Computed values

| Crystal | Symmetry | Case | Method | Remark | Result |
|---|---|---|---|---|---|
| Sc2SbBi(010) surface | Pbcm | film thickness 7.2 Å | HSE06 | doubtful: it includes the strain energy of another functional's geometry | surface energy σ 0.86 J/m2 |
| GaAuZr | - | thin film exposing the (11-20) face, thickness t ≈ 9 Å | LDA | - | mean density of states in a window of roughly ±0.2 eV centred on EF 0.926 states/eV per atom |
| Sn4ZnCo2(10-11) surface | R-3m | film thickness 10.8 Å | HSE06 | - | mean density of states in a window of roughly ±0.2 eV centred on EF 0.407 states/eV per atom |
| BeAg2SnS4 | I-4 | (100) surface, 5.6 Å film | r2SCAN+D3(BJ) | - | IP 5.79 eV |
| AlCdSbS(11-20) surface | R3m | film thickness 10.6 Å | HISS | - | calculated Eg^dir 2.137 eV |
| AlRu5Ti4 | P4/mmm | - | r2SCAN | - | mean density of states in a window of roughly ±0.2 eV centred on EF 0.249 states/eV per atom |
| delafossite AlCuO2 | R-3m | point defect Co_Cu, site fraction 1/16 | r2SCAN | - | ΔE_sub 0.51 eV |
| MgHfTiO5 | Cmc21 | - | DD-RSH-CAM | - | calculated energy band gap 6.54 eV |
| CoRh2W | Amm2 | point defect Al_Co, site fraction 1/8 | PBEsol | - | a-axis length 4.252 angstrom; cell parameter along the b axis 5.372 angstrom; cell length c 9.246 angstrom; mean distance between the dopant and its 12 nearest neighbours 2.685 angstrom; relative change in volume per atom 0.884 % |
| NiRu2(001) surface | Cmcm | film thickness 8.4 Å | PBEsol | - | surface energy σ 2.68 J/m2 |
| Au2RbCs(010) surface | Amm2 | film thickness 12.3 Å | r2SCAN | - | calculated energy band gap 0.00 eV |
| GeAsSe | - | point defect P_As in a sheet, site fraction 1/12 | r2SCAN | - | calculated largest Eg near the Fermi energy 0.862 eV; calculated gap between the highest occupied and lowest unoccupied levels 0.862 eV |